| Formula | Symmetry | Case | Method | Result |
|---|---|---|---|---|
| WIr | - | slab cut parallel to the (110) plane, approx. thickness 8 Å, Al instead of the outermost Ir | GGA-PBEsol | average DOS within approximately ±0.2 eV of the Fermi level 0.734 states/eV per atom |
| TiSn3S7Se | R3m | neutral V_S defect (site 3 of 3), 24-atom supercell, elemental reference states | r²SCAN | defect formation energy 1.42 eV |
| Mo3SnS7Te | P3m1 | Sb_Mo defect (site 1 of 3), 16.7% Sb doping | LDA | average DOS within approximately ±0.4 eV of the Fermi level 0.160 states/eV per atom |
| Ga2AlPAs2 | P3m1 | neutral V_As defect (site 3 of 4), 48 atoms per supercell | r²SCAN | average outward breathing displacement of the defect's nearest neighbours -0.201 angstrom; maximum host-atom displacement 0.317 angstrom |
| Zr2Ge | - | slab cut parallel to the (100) plane, approx. thickness 10 Å, Ti instead of the outermost Zr | GGA-PBEsol | calculated bandgap 0.00 eV |
| Ca3ZnAl3Ge2 | P-62m | - | BEEF-vdW | calculated bandgap 0.00 eV |
| Au6AgSn5 | Pm | neutral Sn vacancy (site 5 of 5), 24-atom cell | HSE | average DOS within approximately ±0.4 eV of the Fermi level 0.322 states/eV per atom |
| Ca3Cu2Ga9 | C2/m | neutral V_Ga defect (6-fold site), 28-atom supercell, elemental reference states | PET-OMAD-S (machine-learned potential) | defect formation energy 1.16 eV |